Simulation summary

1. CaIrAl [Pnma]: r2SCAN bulk modulus 99 GPa
2. B82-Zr2Al [P63/mmc]: PBEsol bulk modulus 110 GPa